Computed values

compound  system  functional  remark  core-level C 1s binding-energy shift (relative to C bonded to 2 H, C and Ru in gaseous RuCpEt(CO)2) [eV]
α-cristobalite SiO2(101) with 4.9 single silanols per nm²  C atom (in a molecule with no bond to the surface; bonded to 2 H, C and Ru) of intact adsorbed RuCpEt(CO)2, coverage 0.61 per nm²  HSE06 ΔSCF on r2SCAN+rVV10 geometries  not checked against measurements  0.24